First-principles data

Compound & Symmetry & Functional & Result \\
\hline
CsGeTeS2 & P1 & PBEsol & elastic Debye temperature θD 135.3 K \\
TaTi2MoP4 & Pmm2 & r2SCAN+D3(BJ)-ATM & atomic volume 15.1 Å³/atom \\